{"compound": "gas-phase reaction CH3N(CH3)CH2CHNCH3 → HN(CH3)2 + CH3NCCH2", "method": "ωB97M-V//PBE0-D3(BJ) in PySCF", "remark": "not checked against measurements", "ΔrH(298 K) [kJ/mol]": 95.6}
{"compound": "HfO₂, tetragonal, S.G. P42/nmc, 12.5% of cation sites occupied by Ce", "system": "0 GPa, Hf₂₈Ce₄O₆₄ quasirandom supercell, single configuration", "method": "r2SCAN+rVV10", "remark": "the tetragonal cell is distorted, and is tetragonal only on average", "ECN of Ce": 7.6, "average bond length of Ce [Å]": 2.311, "ECN of Hf": 6.7, "average bond length of Hf [Å]": 2.135, "ECN of O": 3.4, "average bond length of O [Å]": 2.152}
{"compound": "aqueous hydrolysis of the silicon–nitrogen bond by H2O in silicon nitride modeled as the Si(OH)₃-N(SiH₃)₂ cluster", "system": "3 additional explicit water molecules, pure water, associative mechanism", "method": "ωB97M-V/C-PCM//B3LYP-D4", "remark": "this method missed its lab check", "relative Gibbs energy of the pre-reactive complex (25 °C, separated reactants as zero) [kJ/mol]": 11.9, "Gibbs free energy of the first intermediate (adduct) relative to the separated reactants at 25 °C [kJ/mol]": 99.9, "Gibbs energy ΔG of transition state 2 (transfer of hydrogen) relative to the infinitely separated reactants at 25 °C [kJ/mol]": 107.3, "second-intermediate free energy referenced to the free reactants (adduct, 25 °C) [kJ/mol]": 52.2, "G_rel of the 3rd TS (Si-N bond-breaking step, T = 25 °C, zero at isolated reactants) [kJ/mol]": 56.0, "free energy of the product complex with respect to the isolated reactants at 25 °C [kJ/mol]": -6.8}
{"compound": "α-quartz SiO2", "space_group": "P3221", "system": "interstitial Na, net spin 1 μB at charge 0 and 0 μB at charge -1, in a metastable form at charge -1", "method": "HSE06 + one-dimensional multiphonon theory", "remark": "one charge is never the lowest (negative U); one vibration describes it poorly; near or past the s-wave limit, so it only shows fast capture; such values missed their lab check badly, and real capture can be far faster", "electron capture cross section by direct multiphonon emission at 300 K for the defect in charge state 0 [cm²]": 3.3e-15, "electron capture cross section by direct multiphonon emission at 150 K for the defect in charge state 0 [cm²]": 2.3e-16, "electron capture cross section by direct multiphonon emission at 450 K for the defect in charge state 0 [cm²]": 1.1e-14, "Cn (300 K, direct multiphonon capture, defect charge q = 0 before capture) [cm³/s]": 5.6e-08, "thermal activation energy of σn near 300 K, electron capture at q = 0 [eV]": 0.08}
{"compound": "La2Al3Ge4", "space_group": "Cmce", "system": "r2SCAN structure, axes a < c < b", "method": "HSE06 + Boltzmann transport with a constant mean free path", "remark": "the same calculation in r2SCAN missed its lab check; the mean Hall coefficient's sign depends on the scattering that is assumed; so anisotropic that a polycrystal's value can lie far from the mean", "ordinary low-field Hall coefficient RH for B ∥ a at 295 K (negative for electrons) [×10⁻¹⁰ m³/C]": -0.522, "initial slope dρ_H/dB of the ordinary Hall resistivity for B ∥ b at 295 K (negative if electron-like) [×10⁻¹⁰ m³/C]": 3.87, "ordinary weak-field Hall coefficient at 295 K with the field along the c axis (negative for electron-like carriers) [×10⁻¹⁰ m³/C]": -3.52, "orientation-averaged normal Hall coefficient at 295 K (low field, negative for n-type conduction) [×10⁻¹⁰ m³/C]": -0.060}
{"compound": "Cl substituting for Bi in free-standing monolayer BiOCl", "method": "HSE06", "remark": "the same atoms are lower as another defect; one charge is never the lowest in HSE06 (negative U); such values missed their lab check", "trap level Et − Ev (−/2−) [eV]": 1.15, "trap depth Ec − Et (−/2−) [eV]": 2.62, "position of the -1/-2 defect transition level relative to E_vac [eV]": -7.03}
{"compound": "amorphous In-Zn-O with In:Zn = 1:2", "system": "O atom (bonded to 2 In and 2 Zn at 1.94 to 2.36 Å), sample 2, generated by quenching, no defect introduced", "method": "HSE06 on r2SCAN geometries", "remark": "such values missed their lab check; a learned potential made the glass", "electric quadrupole coupling constant C_Q of the O-17 nucleus [MHz]": -3.05}
{"compound": "amorphous InGaZnO₄ with a low mass density of 5.24 g cm⁻³", "system": "24 Ga atoms, sample 8, generated by quenching, no defect introduced", "method": "LAK on r2SCAN geometries", "remark": "such values missed their lab check; a learned potential made the glass", "avg. ⁷¹Ga QCC magnitude (C_Q, all sites) [MHz]": 13.9, "⟨abs(C_Q)⟩ of ⁷¹Ga over the 23 sites with 4 Ga–O bonds each [MHz]": 14.1}